Computed values

reduced-density amorphous InGaZnO₄ (ρ = 5.24 g cm⁻³), O atom (bonded to 1 In, 1 Ga and 2 Zn at 1.87 to 2.38 Å), quenched sample no. 8, free of defects by r2SCAN meta-GGA (remark: such values missed their lab check; a learned potential made the glass) → ¹⁷O C_Q -3.17 MHz, η (EFG) 0.82